barium cerium copper selenide Ba₂CeCu₂Se₅ (space group C2/m, #12) / r2SCAN+rVV10 shifted to the HSE06 gap / principal refractive index at 589 nm (axis inclined 7° to c): 2.76 / 589 nm index of refraction with vibration direction approximately normal to (100): 2.77 / refractive index at 589 nm for light polarized along b: 2.95
MoCr₂Ir₅ intermetallic (space group Fmm2, #42) / r2SCAN meta-GGA / single-crystal elastic constant C11: 586 GPa / single-crystal elastic constant C12: 147 GPa / single-crystal elastic constant C13: 166 GPa / single-crystal elastic constant C22: 550 GPa / single-crystal elastic constant C23: 172 GPa / single-crystal elastic constant C33: 543 GPa
Zn8Ga (space group I4/mmm) / r2SCAN meta-GGA / Zn 3d partial density of states at the Fermi level per eV per Zn atom: 0.009 / Ga 4s partial density of states at the Fermi level per eV per Ga atom: 0.067 / Ga 4p partial density of states at the Fermi level per eV per Ga atom: 0.34
YSnF7 (space group P21/c) / r2SCAN meta-GGA / average electron effective mass: 0.85 m0
Rb3BaPu2O9 (space group Cm) / r2SCAN meta-GGA / enthalpy of formation: -2.49 eV atom⁻¹
Nd5Ni6In11 (space group Cmmm) / r2SCAN meta-GGA / single-crystal elastic constant C11: 140 GPa / single-crystal elastic constant C12: 54.0 GPa / single-crystal elastic constant C13: 58.4 GPa / single-crystal elastic constant C22: 136 GPa / single-crystal elastic constant C23: 58.9 GPa / single-crystal elastic constant C33: 146 GPa
silver iridium sulfide AgIrS₂ (space group R-3m, #166) / r2SCAN meta-GGA / energy separation between the two highest valence bands: 0.29 eV
Ti₂NbNi intermetallic (space group P4/mmm, #123) / r2SCAN meta-GGA / enthalpy of formation: -0.15 eV atom⁻¹
Sc₅NiAu₄ intermetallic (space group P4/mmm, #123) / r2SCAN meta-GGA / mean Sc Bader volume: 11.0 Å³ / mean Ni Bader volume: 22.0 Å³ / mean Au Bader volume: 27.4 Å³
manganese rhodium gold nitride Mn₂RhAuN (space group P4/mmm, #123) / r2SCAN meta-GGA / N 2p electron count per atom (filled states): 4.3 / occupied N 2p band center relative to the Fermi level: -5.83 eV
V2I3Br (space group C2/m) / r2SCAN+U+rVV10 / mean V Bader volume: 13.0 Å³ / mean I Bader volume: 41.8 Å³ / mean Br Bader volume: 35.4 Å³
titanium iron boride TiFe₂B₄ (space group Immm, #71) / r2SCAN meta-GGA / Re(ε) at 633 nm: 3.1 / Im(ε) at 633 nm: 21
Hf₂TaPt₉ intermetallic (space group P4/mmm, #123) / r2SCAN meta-GGA / Hf 5d electron count per atom (filled states): 2.9 / occupied Hf 5d band center relative to the Fermi level: -4.89 eV / Ta 5d electron count per atom (filled states): 3.8 / occupied Ta 5d band center relative to the Fermi level: -4.60 eV / Pt 5d electron count per atom (filled states): 8.9 / occupied Pt 5d band center relative to the Fermi level: -4.68 eV
ordered Ba₀.₅Sr₀.₅Ga₂ (space group Immm, #71) / r2SCAN meta-GGA / single-crystal elastic constant C11: 101 GPa / single-crystal elastic constant C12: 27.0 GPa / single-crystal elastic constant C13: 17.4 GPa / single-crystal elastic constant C22: 105 GPa / single-crystal elastic constant C23: 16.0 GPa / single-crystal elastic constant C33: 78.8 GPa
orthorhombic MnNdO₃ / r2SCAN+U / hole effective mass along b: 2.0 m0 / hole effective mass along the a axis: 2.4 m0 / hole effective mass along [001]: 2.8 m0
zirconium sulfide Zr₁₃S₂₄ (space group P-1, #2) / r2SCAN meta-GGA / single-crystal elastic constant C11: 76.0 GPa / single-crystal elastic constant C12: 29.5 GPa / single-crystal elastic constant C13: 27.4 GPa / single-crystal elastic constant C22: 85.3 GPa / single-crystal elastic constant C23: 28.8 GPa / single-crystal elastic constant C33: 90.2 GPa